Calculated properties

an α-In$_2$Se$_3$-type monolayer of GaInS$_2$Se with S-Ga-Se-In-S stacking from the bottom (the polar form is the one with its fourfold metal below, uniform polarization reversal at fixed lattice, starting with the fourfold metal below and sixfold above, s is the path length over all atoms) was studied in r2SCAN+rVV10 (remark: not checked against measurements), where its energy relative to the start at s = 2.3 Å equals 266.3 meV per 5-atom cell, its energy relative to the start at s = 2.65 Å equals 353.8 meV per 5-atom cell, its energy relative to the start at s = 2.99 Å equals 408.8 meV per 5-atom cell, its energy relative to the start at s = 3.34 Å equals 427.2 meV per 5-atom cell, its energy relative to the start at s = 3.67 Å equals 427.2 meV per 5-atom cell and its energy relative to the start at s = 4.02 Å equals 423.1 meV per 5-atom cell.